DFT results

Crystal; Space group; Case; Method; Remark; Result
(101) surface of α-cristobalite SiO₂ with Si-CH₃ groups at a coverage of 4.9 nm⁻²; -; "C atom (in C4F6; bonded to 2 C and F) of reacted hexafluorobutadiene (turned into C5H3F6 (with CH3 from the slab, on Si)), at a coverage of 0.61/nm²"; r2SCAN ΔSCF on r2SCAN+rVV10 geometries; "not checked against measurements; other products may be lower"; "core-level C 1s binding-energy shift (relative to C bonded to 2 C and F in gaseous C4F6) -1.58 eV; initial-state part of the C 1s shift (relative to C bonded to 2 C and F in gaseous C4F6) -0.62 eV; final-state (screening) part of the C 1s shift (relative to C bonded to 2 C and F in gaseous C4F6) -0.96 eV"
β-Si₃N₄; P6₃/m, #176; carbon at an interstitial site, charge -2, on the N site with 3 Si at 1.73 to 1.74 Å, atom: C with 1 N at 1.50 Å and 3 Si at 1.80 to 1.83 Å, part of the defect; r2SCAN ΔSCF; such values missed their lab check; "C 1s BE shift referenced to the carbon-on-silicon defect with charge 0 -7.16 eV; initial-state component of the C 1s XPS chemical shift, referenced to carbon substituting for silicon in the 0 charge state -7.06 eV; final-state screening term in ΔE_B(C 1s) relative to C_Si(q = 0) -0.10 eV"
hydroxylated (-111) face of monoclinic-phase HfO₂ bearing 2.3 terminal and 2.3 bridging OH groups per square nanometer; -; "C atom (in C6H18HfN3; bonded to 3 H and N; one of 6 alike) of the adsorbed product of the step O-H* + HfCp(NMe2)3 → O-Hf(NMe2)3* + CpH, at a coverage of 0.76/nm²"; r2SCAN ΔSCF on r2SCAN+rVV10 geometries; "not checked against measurements; the product may have lower forms"; "C 1s binding energy shift vs. C bound to 3 H and N in HfCp(NMe2)3 vapor -0.03 eV; initial-state contribution to the C 1s core-level shift relative to C bonded to 3 H and N in gas-phase HfCp(NMe2)3 0.69 eV; C 1s binding energy shift due to final-state effects (reference: C attached to 3 H and one N in an isolated CpHf(NMe2)3 molecule) -0.72 eV"
pristine p(2×2)-reconstructed Si(100) with buckled dimers; -; C atom (bonded to H, 2 C and Pt) of intact adsorbed Pt(MeCp)Me3, at a coverage of 0.85/nm²; HSE06 ΔSCF on r2SCAN+rVV10 geometries; "not checked against measurements; partly dissociated, with a bond stretched by over 18%; at best metastable, as a reacted form is lower; less sure, as electrons probably drifted into a level that the hole pulls down"; core-level C 1s binding-energy shift (relative to C bonded to H, 2 C and Pt in gaseous Pt(MeCp)Me3, 1.41, 1.43 and 2.33 Å from its heavy neighbours) -0.86 eV